DFT results

compound; symmetry; case; theory; result
cubic CoRu₇; Fm3̄m, cubic; -; DFT-HSE06; "electronic DOS in a window of about ±0.2 eV centered on the Fermi energy 0.785 states/eV per atom; second-order elastic constant C11 574.5 GPa; second-order elastic constant C12 231.2 GPa"
monoclinic WTiZr₂Si₄; Pm, monoclinic; -; rev-vdW-DF2; electronic DOS in a window of about ±0.2 eV centered on the Fermi energy 0.548 states/eV per atom
rhombohedral ZnRu₄Hf₃; R3̄m, rhombohedral; under biaxial strain of +2% in the (0001) plane; DFT-HSE06; "electronic DOS in a window of about ±0.2 eV centered on the Fermi energy 0.333 states/eV per atom; strain energy 13.85 meV/atom; direction-averaged in-plane stress σ_ip (positive for tension) 6.983 GPa"
BaZnCd6; P4/mmm; +1% biaxial strain in the (110) plane; DFT-PBEsol; "electronic DOS in a window of about ±0.2 eV centered on the Fermi energy 0.471 states/eV per atom; strain energy 0.910 meV/atom; direction-averaged in-plane stress σ_ip (positive for tension) 0.591 GPa"